| compound | symmetry | system | method | remark | result |
|---|---|---|---|---|---|
| pristine Ag(111) | - | ordered monolayer of the carboxylic acid C11H5F17O2 (R-COOH → RCOO* + ½ H2, R = 1H,1H,2H,2H-perfluorodecyl), 3.47 molecules per nm², 1 per cell | rev-vdW-DF2 | not checked against measurements | reaction energy per molecule (from the uncoated surface and the gas, negative if favourable) -0.91 eV; reaction energy per area (from the uncoated surface and the gas, negative if favourable) -3.2 eV/nm²; work function of the uncoated surface 4.76 eV |
| Ga2O3 (amorphous) | - | O atom (bonded to 3 Ga; 2.72 Å from the defect) at an O vacancy (charge 0; the missing O was bonded to 2 Ga; nearest metals Ga at 1.4 Å, Ga at 1.6 Å, Ga at 2.7 Å, Ga at 3.6 Å and Ga at 3.6 Å) | HSE06 on r2SCAN geometries | such values missed their lab check; a learned potential made the glass | quadrupole coupling C_Q of ¹⁷O 4.22 MHz |
| extra W atom in methyl-doped organosilicate glass (SiCOH) at one CH3 to three Si | - | charge 0, mean over cells | HSE06 on r2SCAN geometries | not checked against measurements; the glass is a bond-switching model; an electronic state is unsure; a saddle is unconfirmed; a lower path may be missing | barrier to migrate 10 Å from its lowest site 3.71 eV |
| reactant complex of the gas-phase abstraction Nb((CH3)3CN)(N(CH3)2)3 + CH3 → Nb((CH3)3CN)(CH3NCH2)(N(CH3)2)2 + CH4 | - | doublet | PW6B95-D3(BJ)//ωB97X-D3(BJ) | not checked against measurements | enthalpy at 298 K relative to the separated reactants -10.1 kJ/mol |
| vacancy-compensated, anion-doped Pca2₁ HfO2 with N on 3.12% of anion sites and 1.56% of O sites empty | - | (001) film at -2% biaxial strain, Hf32O61N2 cell, uniform polarization reversal with oxygen crossing the cation planes, through Pbcm | r2SCAN | not checked against measurements | switching barrier 166.8 meV per formula unit; energy of the reversed state relative to the start, with the dopants left in place 22.9 meV per formula unit; spontaneous polarization (half the charge switched along c) 67.3 μC/cm² |
| CH2OH* → CHOH* + H* on the Al-terminated D0₂₃ ZrAl3(110) surface | - | - | harmonic transition-state theory on RPBE//rev-vdW-DF2 | - | log10 of the forward rate constant in s⁻¹ (200 °C) -3.3; log10 of the forward rate constant in s⁻¹ (300 °C) -0.5; log10 of the forward rate constant in s⁻¹ (400 °C) 1.4; log10 of the backward rate constant in s⁻¹ (300 °C, per site at unit coverages) 4.4 |
| MgZn7Se8 | F-43m | Nb on Mg's site, an ordered alloy | HSE06 | less sure for a partly filled d or f shell; a charge may not be stable; the host's gap may be too narrow | transition level above valence band (+3/+2) 0.04 eV; transition level below conduction band (+3/+2) 2.46 eV |
| gaseous SiI(OMe)3 | - | name: iodotrimethoxysilane | G0W0@ωB97X-D3(BJ)//ωB97X-D3(BJ) | - | binding energy of occupied level 7 (counted from the highest, with levels of like energy grouped) 15.4 eV; binding energy of occupied level 8 (counted from the highest, with levels of like energy grouped) 15.6 eV; binding energy of occupied level 9 (counted from the highest, with levels of like energy grouped) 16.0 eV; binding energy of occupied level 10 (counted from the highest, with levels of like energy grouped) 16.1 eV; binding energy of occupied level 11 (counted from the highest, with levels of like energy grouped) 16.9 eV; binding energy of occupied level 12 (counted from the highest, with levels of like energy grouped) 18.2 eV |
| reaction NiCp(NO)(g) + 2 Al(CH3)3(g) + H2(g) → NiAl(s) + AlCp(g) + CO(g) + 1/2 N2(g) + 5 CH4(g) | - | - | RPBE//rev-vdW-DF2 | this method missed its lab check, putting depositions too far uphill | electronic reaction energy -4.33 eV; reaction free energy with each gas at 1 bar (200 °C) -5.91 eV; reaction free energy with each gas at 1 bar (300 °C) -6.26 eV; reaction free energy with each gas at 1 bar (400 °C) -6.58 eV |
| amorphous oxide with a metal composition of In:Ga:Zn = 3:2:1 | - | O atom (bonded to 1 Ga and 2 Zn; 3.10 Å from the defect) at an O vacancy (charge +2; the missing O was bonded to 1 Ga and 3 Zn; nearest metals Zn at 2.4 Å, Zn at 2.5 Å, Zn at 2.6 Å, Ga at 2.7 Å and In at 3.1 Å) | r2SCAN | such values missed their lab check; a learned potential made the glass | quadrupole coupling C_Q of ¹⁷O 3.99 MHz; field-gradient asymmetry η 0.40 |
| reaction (CH3)2NNH2* → N(CH3)2* + NH2* on Mo(110) precovered with 1.1 PhMe per nm² | - | 1.75 nm² cell | harmonic transition-state theory on optB88-vdW//rev-vdW-DF2 | the same calculation in rev-vdW-DF2 missed its lab check on clean surfaces' barriers; may be too fast, as any rise to the separated fragments isn't counted | log10 of the forward rate constant in s⁻¹ (200 °C) 11.3; log10 of the forward rate constant in s⁻¹ (300 °C) 11.7; log10 of the forward rate constant in s⁻¹ (400 °C) 12.0 |
| hexagonal GaN | - | V_N-Sc_Ga complex, charge +2, spin 1/2, about Cs symmetry, nucleus: Ga with 3 N at 1.88 to 1.90 Å, 3.34 Å from the atom with the most spin, mean of 2 alike | DD-PBE0 on HSE06 geometries | the isotropic part lacks core polarization | isotropic ⁶⁹Ga hyperfine coupling a 21.5 MHz; axial ⁶⁹Ga hyperfine coupling b (A∥ = a + 2b) 27.6 MHz |
| rutile GeO2 | - | N_O-Ga_Ge complex, charge +4, C1 symmetry | HSE06 at r2SCAN's lattice | - | mean distance from N to 2 O neighbours (for the defect's N) 1.249 Å |
| amorphous In-Ga oxide (In:Ga = 1:2) | - | In atom (neighbours O at 2.07, 2.12, 2.14, 2.19 and 2.26 Å; nearest metal Ga at 2.95 Å; 2.86 Å from the defect) at interstitial H (charge +1; as a hydroxyl; nearest metals Ga at 2.5 Å, In at 2.9 Å, In at 2.9 Å, Ga at 3.0 Å and Ga at 3.2 Å) | HSE06 on r2SCAN geometries | such values missed their lab check, which had only other elements; a learned potential made the glass; the structure isn't a minimum in HSE06 | quadrupole coupling C_Q of ¹¹⁵In 211 MHz; field-gradient asymmetry η 0.85 |
| missing O atom near the interface of a GeO2 film on Ge(111) | - | 0.6 Å into the amorphous GeO2 from interface 1, at a site bonded to 2 Ge | HSE06 | one site in one model | net spin moment (charge state -2) 0.00 μB; shortest distance across the vacancy, Ge-Ge (charge state -2) 2.69 Å |
| CoSi2 | Fm-3m | randomly placed Ni atoms on Co sites, 25.1 per 100 lattice sites, or 75% of the Co sites | PBEsol | - | typical distance from Co to the nearest Co 3.79 Å; typical distance from Co to the nearest Ni 3.77 Å; typical distance from Co to the nearest Si 2.29 Å; typical distance from Ni to the nearest Ni 3.77 Å; typical distance from Ni to the nearest Si 2.31 Å; typical distance from Si to the nearest Si 2.66 Å |